Simulation summary

Formula & Symmetry & Case & Theory & Result \\
\hline
YSc4In3N8 & P2/m & - & vdW-DF-cx & theoretical largest spacing between adjacent energy levels near the Fermi level 1.034 eV; theoretical electronic gap between occupied and empty levels 1.034 eV \\
monoclinic intermetallic CaPdAu & C2/m & substitutional Cu impurity at the Au site, 1 out of 12 & optB88-vdW & average DOS within approximately ±0.4 eV of the Fermi level 0.367 states/eV per atom \\